Computed values

monoclinic Zr2UC3 in C2/m by r2SCAN → net spin moment 0.0 μB per atom
monoclinic AuGd15Ca8O32 in C2/m by r2SCAN → E_f -3.3 eV per atom
tetragonal CeSiO4 in I41/amd by HSE06 → calculated band-gap energy 3.2 eV
rhombohedral Sr4Te3 in R-3m by r2SCAN → calculated band-gap energy 0.0 eV
triclinic Bi16AgLu15O48 in P1 by r2SCANh → E_f -2.4 eV per atom
trigonal InCa3TlTe4 in P-3m1 by r2SCAN → D_calc 5.25 g/cm³, energy relative to competing phases 24 meV per atom, cohesive energy per atom 3.58 eV per atom
rhombohedral Th2CaN3F in R-3m by HSE06 → calculated minimum vertical gap between the valence and conduction bands 2.83 eV, bandgap calculated with spin–orbit coupling (SOC) 2.13 eV
tetragonal PbInTi2 in P4/mmm by r2SCAN → E_f -0.1 eV per atom